DFT results

formula; symmetry; system; functional; result
Na2H; P-3m1; neutral V_{H} defect, 27 atoms per supercell; optB88-vdW; density of states within about 0.4 eV of the Fermi level 0.193 states/eV per atom
Ti2Fe4SnC; P4/mmm; -; PW91; density of states within about 0.4 eV of the Fermi level 0.519 states/eV per atom
BaMg2Zn2Si3; P-4m2; Hf substituting for Ba, 1 in 4; PBEsol; density of states within about 0.4 eV of the Fermi level 0.271 states/eV per atom
Zr2Mo2C3Si; P63mc; Al_{Si} defect, 25% Al-doped; r2SCAN+D3(BJ)-ATM; density of states within about 0.4 eV of the Fermi level 0.348 states/eV per atom
Ni3IrGe2Si2; I4mm; -; PBE; density of states within about 0.4 eV of the Fermi level 0.245 states/eV per atom
stannite-type Cu2FeSnSe4; -; -; PBEsol; "density of states within about 0.4 eV of the Fermi level 0.413 states/eV per atom; largest spin moment on one atom 2.905 μB"
ordered W0.6Mo0.4Si2; C2/m; -; PBE; density of states within about 0.4 eV of the Fermi level 0.123 states/eV per atom
LiBSTe; Pmm2; neutral V_{Li} defect, 32 atoms per supercell; PBE; density of states within about 0.4 eV of the Fermi level 0.162 states/eV per atom